Computed values

According to optB86b-vdW, carbon ditelluride (space group Pbcn, #60) (at 2 GPa) has a theoretical E_gap of 0.21 eV.
According to HSE06, SnTaNbTe6 (space group Cm, #8) has a theoretical E_gap of 0.00 eV.
At the HSE06 level, lanthanum sesquioxide (space group Pnma, #62) (+1% biaxial strain in the (100) plane, other dimensions held) shows a theoretical E_gap of 3.94 eV. In experiments on unstrained La2O3 (hexagonal, P-3m1), the band gap is 5.8 eV.
According to r²SCAN, CoPd7Pt (space group Imm2, #44) (spins ferromagnetic) has a theoretical E_gap of 0.00 eV.
According to HSE06, Sn2PtSe6 (space group C2/m, #12) (-1% biaxial strain in the (001) plane) has a theoretical E_gap of 1.08 eV.
According to r²SCAN, Ni3AuCu2 (space group P6/mmm) has a theoretical E_gap of 0.00 eV.
According to LDA, Mg6Pt2Ag (space group P-3m1, #164) has a theoretical E_gap of 0.00 eV.
According to HISS, Pd6SbTe2 (space group I4mm, #107) (at 10 GPa) has a theoretical E_gap of 0.00 eV.